Simulation summary

GGA-PBEsol run on Ba6ZrO8 (space group Fm-3m, no. 225) finished: ε∞ (isotropic average) = 4.007, polarization-averaged long-wavelength refractive index = 2.002, birefringence Δn (ne − no) = 0.000
HSE06 run on Ge5Si (space group Imm2, no. 44) finished: calculated direct gap Eg,dir = 1.262 eV
PET-OMat-S (machine-learned potential) run on Ti3MoAl2C2 (space group P3m1, no. 156) finished: lowest Γ-point phonon frequency excluding acoustic modes (imaginary reported as negative) = 90.31 cm⁻¹
r2SCAN+D3(BJ) run on laitakarite (Bi4Se3) (space group R-3m), -1.5% uniaxial strain along [1-100] finished: lattice parameter a = 4.225 Å, cell parameter along the c axis = 41.10 Å, crystallographic density Dx = 8.330 g/cm3, average nearest-neighbour interatomic distance = 2.935 Å, min. Se–1NN distance = 2.870 Å, longest Se bond length in the first coordination shell = 3.082 Å; vs lab value: unstrained Bi4Se3 (hexagonal axes, R-3m): a = 4.27, c = 40 Å (single crystal, X-ray diffraction)
HSE06 run on LN-type zinc metatitanate finished: mean atomic volume = 10.3 Å^3/atom
GGA-PBEsol run on NaLi2BiI6 (space group R3, no. 146) finished: mean atomic volume = 34.4 Å^3/atom
LDA run on Ta5Fe (space group P4/mmm, no. 123), +1.2% biaxial strain parallel to (100) finished: magnetic moment = 0.06 μ_B/atom
GGA-PBEsol run on Ir2Si3 (space group P-3m1, no. 164) finished: lowest Γ-point phonon frequency excluding acoustic modes (imaginary reported as negative) = 95.84 cm⁻¹, phonon resistivity ρph perpendicular to c at T = 300 K = 15.07 uOhm cm, phonon-limited resistivity along the c axis at 300 K = 41.62 uOhm cm, electron-phonon coupling constant λ = 0.391, 300 K electron mean free path = 10.20 nm
MACE-MPA-0 (machine-learned potential) run on PdIn (space group Pm-3m) finished: mean atomic volume = 17.8 Å^3/atom
PBEsol+DMFT run on A15 Mo3Pt finished: max. long-lived d moment (PM state) = 0.103 μ_B, max. instantaneous d moment = 1.779 μ_B, mass enhancement m*/m = 1.123
HSE12 run on ZnMoN2 (space group P63/mmc), +1% biaxial strain in the (0001) plane, other dimensions held finished: calculated direct gap Eg,dir = 2.605 eV
MS1 run on barium nitride (space group R-3c, no. 167) finished: mean atomic volume = 26.4 Å^3/atom
GGA-PBEsol run on V2MoRu (space group P4/mmm) finished: N(E) within ~0.2 eV of EF = 0.515 states/eV per atom, average electron speed at the Fermi level = 4.472 10⁵ m/s, VRH shear modulus G = 121.0 GPa, E_Hill = 314.7 GPa, C11 = 415.3 GPa, C12 = 216.9 GPa
HSE06 run on AlLaNi2As2 (space group P-3m1, no. 164) finished: mean atomic volume = 16.6 Å^3/atom
HSE06 run on VW2 (space group I4/mmm), +1.5% shear strain between [001] and [110] (remark: without LO-TO splitting) finished: top zone-centre optical mode = 327 cm⁻¹
GFN1-xTB (tight binding) run on In5P2As2Sb (space group R3m, no. 160) finished: mean atomic volume = 28.5 Å^3/atom